the reaction 7 Al(CH3CH(CH2)CH3)3(g) + ZrBr4(g) → ZrAl3(s) + 4 Al(CH3CH(CH2)CH3)2Br(g) + 13 CH3C(CH2)CH3(g) + 13/2 H2(g) was studied in RPBE//rev-vdW-DF2 (remark: this method missed its lab check, putting depositions too far uphill), where its electronic energy of reaction equals 4.81 eV, its Gibbs free energy change at 200 °C for gaseous reactants and products each at 1 bar equals -8.03 eV, its Gibbs free energy change at 300 °C for gaseous reactants and products each at 1 bar equals -10.32 eV and its Gibbs free energy change at 400 °C for gaseous reactants and products each at 1 bar equals -12.62 eV.
Within optB88-vdW//rev-vdW-DF2, the reaction 7/11 ZrSi2(s) + SiH3N(CH3)2(g) → 1/11 Si3N4(s) + 2 SiC(s) + 7/11 ZrN(s) + 9/2 H2(g) (remark: not checked against measurements) is found to have an electronic energy of reaction of -2.20 eV, a Gibbs free energy change at 200 °C for gaseous reactants and products each at 1 bar of -4.49 eV, a Gibbs free energy change at 300 °C for gaseous reactants and products each at 1 bar of -4.81 eV and a Gibbs free energy change at 400 °C for gaseous reactants and products each at 1 bar of -5.15 eV.
the reaction WOCl4(g) + 2/3 CH3CH2OH(g) → W(s) + 1/3 CO2(g) + CO(g) + 4 HCl(g) was studied in r²SCAN+rVV10//rev-vdW-DF2 (remark: this method missed its lab check, putting depositions too far uphill), where its electronic energy of reaction equals 3.83 eV, its Gibbs free energy change at 200 °C for gaseous reactants and products each at 1 bar equals 1.00 eV, its Gibbs free energy change at 300 °C for gaseous reactants and products each at 1 bar equals 0.50 eV and its Gibbs free energy change at 400 °C for gaseous reactants and products each at 1 bar equals 0.00 eV.
the reaction 5 Ti(CH3)2Cp2(g) + 13 SiCl4(g) + 36 H2(g) → Ti5Si3(s) + 10 cyclo[CH(SiH3)CHCHCHCH](g) + 5 C2H4(g) + 52 HCl(g) was studied in optB88-vdW//rev-vdW-DF2 (remark: this method missed its lab check, putting depositions too far uphill), where its electronic energy of reaction equals 50.89 eV, its Gibbs free energy change at 200 °C for gaseous reactants and products each at 1 bar equals 37.48 eV, its Gibbs free energy change at 300 °C for gaseous reactants and products each at 1 bar equals 34.78 eV and its Gibbs free energy change at 400 °C for gaseous reactants and products each at 1 bar equals 32.14 eV.
the reaction of RuO4(g) with 4/3 SiH4(g) to give Ru(s), 4/3 SiO(g) and 8/3 H2O(g) was studied in r²SCAN+rVV10//rev-vdW-DF2 (remark: this method missed its lab check, putting depositions too far uphill), where its electronic energy of reaction equals -4.85 eV, its Gibbs free energy change at 200 °C for gaseous reactants and products each at 1 bar equals -5.76 eV, its Gibbs free energy change at 300 °C for gaseous reactants and products each at 1 bar equals -6.02 eV and its Gibbs free energy change at 400 °C for gaseous reactants and products each at 1 bar equals -6.28 eV.
the reaction NiCp(NO)(g) + 5 NH3(g) → Ni(s) + 5 HCN(g) + 15/2 H2(g) + NO(g) was studied in rev-vdW-DF2 (remark: this method missed its lab check, putting depositions too far uphill), where its electronic energy of reaction equals 11.08 eV, its Gibbs free energy change at 200 °C for gaseous reactants and products each at 1 bar equals 4.43 eV, its Gibbs free energy change at 300 °C for gaseous reactants and products each at 1 bar equals 3.41 eV and its Gibbs free energy change at 400 °C for gaseous reactants and products each at 1 bar equals 2.37 eV.
Within r²SCAN+rVV10//rev-vdW-DF2, the reaction 1/2 [Al(CH3)2Cl]2(g) + 1/4 [CuCl]4(g) → Cu(s) + Al(CH3)Cl2(g) + CH3(g) (remark: this method missed its lab check, putting depositions too far uphill) is found to have an electronic energy of reaction of 1.06 eV, a Gibbs free energy change at 200 °C for gaseous reactants and products each at 1 bar of 0.07 eV, a Gibbs free energy change at 300 °C for gaseous reactants and products each at 1 bar of -0.11 eV and a Gibbs free energy change at 400 °C for gaseous reactants and products each at 1 bar of -0.29 eV.
Within optB88-vdW//rev-vdW-DF2, the conversion of 2 gaseous Ni(CH2CHCH2)2 and 3 gaseous SiH2Cl2 into solid Ni2Si, 2 gaseous SiHCl3 and 4 gaseous CH3CHCH2 (remark: this method missed its lab check, putting depositions too far uphill) is found to have an electronic energy of reaction of -4.97 eV, a Gibbs free energy change at 200 °C for gaseous reactants and products each at 1 bar of -5.54 eV, a Gibbs free energy change at 300 °C for gaseous reactants and products each at 1 bar of -5.72 eV and a Gibbs free energy change at 400 °C for gaseous reactants and products each at 1 bar of -5.90 eV.
the reaction 2 Ni(iPr-dad)2(g) + 3/2 [Al(N(CH3)2)3]2(g) → Ni2Al3(s) + 9 CH3NCH2(g) + 8 CH3CCH(g) + 8 HCN(g) + 33/2 H2(g) (iPr-dad: 1,4-diisopropyl-1,4-diazabutadiene) was studied in rev-vdW-DF2 (remark: this method missed its lab check, putting depositions too far uphill), where its electronic energy of reaction equals 45.62 eV, its Gibbs free energy change at 200 °C for gaseous reactants and products each at 1 bar equals 11.69 eV, its Gibbs free energy change at 300 °C for gaseous reactants and products each at 1 bar equals 5.80 eV and its Gibbs free energy change at 400 °C for gaseous reactants and products each at 1 bar equals -0.11 eV.
the reaction 18/7 Mo5Si3(s) + MoH2Cp2(g) → 27/7 MoSi2(s) + 10 MoC(s) + 6 H2(g) was studied in RPBE//rev-vdW-DF2 (remark: this method missed its lab check, putting depositions too far uphill), where its electronic energy of reaction equals 0.17 eV, its Gibbs free energy change at 200 °C for gaseous reactants and products each at 1 bar equals -3.33 eV, its Gibbs free energy change at 300 °C for gaseous reactants and products each at 1 bar equals -3.78 eV and its Gibbs free energy change at 400 °C for gaseous reactants and products each at 1 bar equals -4.25 eV.
the reaction 2 Cu(s) + Cu(P(CH3)3)Cp(g) → Cu3P(s) + 9/2 C(s) + 7/2 CH4(g) was studied in r²SCAN+rVV10//rev-vdW-DF2 (remark: this method missed its lab check, putting depositions too far uphill), where its electronic energy of reaction equals -3.68 eV, its Gibbs free energy change at 200 °C for gaseous reactants and products each at 1 bar equals -5.17 eV, its Gibbs free energy change at 300 °C for gaseous reactants and products each at 1 bar equals -5.45 eV and its Gibbs free energy change at 400 °C for gaseous reactants and products each at 1 bar equals -5.71 eV.
Within RPBE//rev-vdW-DF2, the conversion of MoO2Cl2(g) + 5 Si2Cl6(g) + 2 H2(g) into MoSi2(s) + 8 SiCl4(g) + 2 H2O(g) (remark: this method missed its lab check, putting depositions too far uphill) is found to have an electronic energy of reaction of -2.59 eV, a Gibbs free energy change at 200 °C for gaseous reactants and products each at 1 bar of -3.27 eV, a Gibbs free energy change at 300 °C for gaseous reactants and products each at 1 bar of -3.44 eV and a Gibbs free energy change at 400 °C for gaseous reactants and products each at 1 bar of -3.60 eV.
the reaction 60/13 ZrAl3(s) + [Al(N(CH3)2)3]2(g) → 32/13 Al4C3(s) + 6 AlN(s) + 60/13 ZrC(s) + 18 H2(g) was studied in optB88-vdW//rev-vdW-DF2 (remark: this method missed its lab check, putting depositions too far uphill), where its electronic energy of reaction equals -15.01 eV, its Gibbs free energy change at 200 °C for gaseous reactants and products each at 1 bar equals -27.85 eV, its Gibbs free energy change at 300 °C for gaseous reactants and products each at 1 bar equals -29.66 eV and its Gibbs free energy change at 400 °C for gaseous reactants and products each at 1 bar equals -31.51 eV.
Within r²SCAN+rVV10//rev-vdW-DF2, the reaction 19/13 ZrAl3(s) + ZrCpCl3(g) → 11/13 Al4C3(s) + 32/13 ZrC(s) + 1/2 [AlCl3]2(g) + 5/2 H2(g) (remark: this method missed its lab check, putting depositions too far uphill) is found to have an electronic energy of reaction of -2.13 eV, a Gibbs free energy change at 200 °C for gaseous reactants and products each at 1 bar of -3.59 eV, a Gibbs free energy change at 300 °C for gaseous reactants and products each at 1 bar of -3.76 eV and a Gibbs free energy change at 400 °C for gaseous reactants and products each at 1 bar of -3.94 eV.
Within rev-vdW-DF2, the reaction Co(CH2CHCH2)(CO)3(g) + 2 SiH2Cl2(g) → CoSi2(s) + 3/2 C2H2(g) + 3 CO(g) + H2(g) + 4 HCl(g) (remark: this method missed its lab check, putting depositions too far uphill) is found to have an electronic energy of reaction of 7.35 eV, a Gibbs free energy change at 200 °C for gaseous reactants and products each at 1 bar of 2.67 eV, a Gibbs free energy change at 300 °C for gaseous reactants and products each at 1 bar of 1.81 eV and a Gibbs free energy change at 400 °C for gaseous reactants and products each at 1 bar of 0.95 eV.
the reaction 28/5 CuAl(s) + [CuCl]4(g) → 16/15 Cu9Al4(s) + 4/3 AlCl3(s) was studied in rev-vdW-DF2 (remark: this method missed its lab check, putting depositions too far uphill), where its electronic energy of reaction equals -6.67 eV, its Gibbs free energy change at 200 °C for gaseous reactants and products each at 1 bar equals -5.39 eV, its Gibbs free energy change at 300 °C for gaseous reactants and products each at 1 bar equals -5.14 eV and its Gibbs free energy change at 400 °C for gaseous reactants and products each at 1 bar equals -4.90 eV.